compound; space group; case; method; remark; result
gas-phase reaction SiI2(OCH3)2 + HI → SiI3OCH3 + CH3OH; -; -; ωB97X-D3(BJ); -; "Si-I distance (new bond in the first product) 2.39 Å; Si-I Mayer bond order (new bond in the first product) 1.23; Hirshfeld charge on the Si in the first product 0.27 e; H-O distance (new bond in the second product) 0.96 Å; H-O Mayer bond order (new bond in the second product) 0.98"
amorphous In-Ga mixed oxide with a molar In-to-Ga ratio of 2:1; -; "Ga atom (bonded to 4 O; 3.87 Å from the defect) at an O vacancy (charge +2; the missing O was bonded to 4 In; nearest metals In at 2.3 Å, In at 2.3 Å, In at 2.5 Å, In at 2.7 Å and Ga at 3.8 Å)"; HSE06 on r2SCAN geometries; "such values missed their lab check; a learned potential made the glass"; quadrupole coupling C_Q of ⁷¹Ga -20.3 MHz
Si(100)-2×1 fully covered by F-Si-Si-F dimers; -; one impact of a neutral 50 eV Ar atom, incident along the normal, aimed at a point 0.1 Å from the middle of the widest gap between the top atoms, on a line that passes 1.89 Å from Si 1.2 Å below the top and 0.15 Å from Si 2.5 Å below the top, slab at 0 K, depths below the host's highest atom, negative above it; r2SCAN molecular dynamics; one trajectory, not a mean; "distance from the projectile to its nearest atom (at 26.2 fs) 1.97 Å; distance from the projectile to its nearest atom (at 31.1 fs) 1.44 Å; distance from the projectile to its nearest atom (at 32.3 fs) 1.38 Å; distance from the projectile to its nearest atom (at 84.7 fs) 2.97 Å; distance from the projectile to its nearest atom (at 209.9 fs) 2.46 Å; distance from the projectile to its nearest atom (at 377.9 fs) 3.08 Å"
rutile GeO2; P4_2/mnm; Al–N complex (Al_Ge–N_O), charge +1, spin 1/2, about C1 symmetry, nucleus: Ge with 5 O at 1.84 to 1.92 Å and 1 N at 1.94 Å, 1.94 Å from the atom with the most spin; DD-PBE0 on HSE06 geometries; this charge is never the stable one; net spin on the atom (in its Voronoi cell) -0.004 electrons
Zn2SiO4 (amorphous); -; reaction Si-O + NH3 → Si-NH2 + H-O of one molecule with one Si-O bond, at one 1.63 Å bond picked for a low transition state, with the attacked Si bonded to 4 O, and the leaving O to 1 Si and 2 Zn at angles of 112° and 141° to the bond, at the transition state; r2SCAN+rVV10; "a learned potential made the glass; other bonds change too; the attacked bond doesn't fully break"; "Bader charge of the attacked Si 3.22 e; Bader charge of the leaving O -1.48 e; Bader charge of the molecule's N -1.30 e; Bader charge of the transferred H 0.67 e"
Si–Si cleavage step in silicon wet etching by aqueous HF2⁻ with NH4⁺ (cluster model SiH(SiH3)(OH)-SiH3); -; 3 further explicit waters, etchant at 1 mol/L, its parts already together, an alternative to the lowest path found, associative path; PBE0-D3(BJ)/SMD//B3LYP-D4; this method missed its lab check; Gibbs energy barrier at 25 °C (largest rise from the reactants or any minimum reached first) 82.8 kJ/mol
Si–Si bond oxidation in Si(SiH3)F2-SiH3 (Si cluster model) by aqueous HO2⁻; -; 1 further explicit water, etchant at 1 mol/L, multistep oxidation; LC-ωPBE-D3(BJ)/SMD//B3LYP-D4; "this method missed its lab check; with so few waters the barrier may be far off"; "Gibbs energy barrier at 25 °C (largest rise from the reactants or any minimum reached first) 41.2 kJ/mol; log10 of the Eyring rate per bond in s⁻¹ (25 °C, 1 mol/L of etchant) 5.6"
gas-phase ion-pair formation e⁻ + SiMe3(NMe2) → SiMe3⁻ + NMe2⁺ (rearranged) + e⁻; -; -; ωB97M-V//ωB97X-D3(BJ); not checked against measurements; thermochemical threshold energy at 0 K 8.97 eV
amorphous multicomponent oxide with In, Ga and Zn cations in a mole ratio of 4:1:1; -; "In atom (bonded to 6 O; 2.95 Å from the defect) at an O vacancy holding one H (charge -1; as H on metal; the missing O was bonded to 4 In; nearest metals In at 1.6 Å, In at 2.0 Å, In at 2.3 Å, In at 2.7 Å and In at 3.8 Å)"; r2SCAN meta-GGA; "not checked against measurements; a learned potential made the glass; it may ionize in a larger cell; metals trap two of the electrons, and in HSE06 such forms are almost never as stable as charge +1; without the cell's charged background, about 0.2 eV higher per unit of positive charge; with the core hole its sign may differ"; "initial-state In 1s binding-energy shift (relative to its element's mean in the defect-free film) -0.27 eV; initial-state In 1s binding-energy shift (relative to the same atom without the defect) 0.01 eV"
hafnon (HfSiO4); -; Sb dopant on a Hf site, net spin 0 μB at charge -3 and 1 μB at charge -4; HISS; "one charge is never the lowest (negative U); such values missed their lab check"; "vertical photoionization energy (electron release from charge -4) 2.38 eV; vertical emission energy if radiative (hole capture at charge -4) 5.82 eV"
amorphous InGaZnO4 (bare surface); -; etch step F2(g) → F (on 1 O) + F (on 2 Zn) (F2 breaking its F-F bond), 1.16 nm² cell; rev-vdW-DF2//r2SCAN+rVV10; "not checked against measurements; one patch of a glass that a learned potential made"; adsorption energy before reaction (negative if bound) -0.16 eV
ordered Mg0.5Zn0.5Se; P-4m2; C dopant on a Mg site, an ordered alloy; r2SCAN+rVV10; -; "Bader charge of the C atom (defect charge +2) -0.40 e; Bader charge of the C atom (defect charge +1) -0.43 e; Bader charge of the C atom (defect charge 0) -1.01 e; Bader charge of the C atom (defect charge -1) -0.97 e"